According to VASP (r²SCAN), Mg-doped GaP (2×10¹³ cm⁻³) under +0.6% strain has an E$_{B}$ of 44.4 meV and a carrier freeze-out temperature of 53.9 K.
According to r²SCAN+rVV10, the (101) surface of Y2BiO2 (space group I4/mmm) has a workfunction of 4.0 eV.
According to DFT (r2SCAN), trigonal ZrCu$_{2}$As$_{2}$ (space group #164) has an atomic volume of 17 Å³/atom.
According to DFT (r2SCAN), the (100) face of monoclinic LaRhGe (space group #14) has a γ$_{surf}$ of 0.9 J/m^2.
According to DFT (r2SCAN), B2 MgPd has a total magnetic moment per atom of 0.0 μB per atom.
At the r²SCAN+rVV10 level, orthorhombic Ta$_{2}$NbBi (space group #25) (nonmagnetic calculation) shows a crystal density of 12.65 g/cm^3, a crystal binding energy relative to isolated atoms of 6.48 eV/atom and an electronic density of states at the Fermi level N(E$_{F}$) of 0.968 per eV per atom.
At the DFT (r2SCAN) level, Na3Y2Th (space group P-3m1) shows a calculated band-gap energy of 0.0 eV.
According to DFT (PBEsol), tetragonal CaNi$_{4}$Ga$_{2}$ (space group #136) (compare: mixture) has a DFT energy gap at the PBEsol level of 0.00 eV.